{"formula": "atomic O adsorbed on Ru(0001), with a quarter layer of O in hcp hollows (2×2)", "case": "surface concentration 0.99E14 cm-2", "xc": "r2SCAN+rVV10", "remark": "a bond of the surface opens", "shortest bond from adsorbate O to surface Ru [Å]": 1.97}
{"formula": "SiPh(OMe)3 adsorbed on bare RuO2(110)", "case": "molecular adsorption, coverage 0.85 nm⁻²", "xc": "vdW-DF2", "remark": "at best metastable, as a reacted form is lower in r2SCAN+rVV10", "shortest bond from adsorbate O to surface Ru [Å]": 2.29}
{"formula": "O₂ on the Ru/Si-terminated CsCl-type RuSi(110) surface", "xc": "rev-vdW-DF2", "shortest bond from adsorbate O to surface Ru [Å]": 2.02, "shortest bond from adsorbate O to surface Si [Å]": 1.75, "O-O bond length within the adsorbate [Å]": 1.52}
{"formula": "H2O2 adsorbed on bare RuAl(110)", "case": "coverage 1.00 per nm², intact", "xc": "rev-vdW-DF2", "remark": "at best metastable, as a reacted form is lower in r2SCAN+rVV10", "shortest bond from adsorbate O to surface Ru [Å]": 2.21}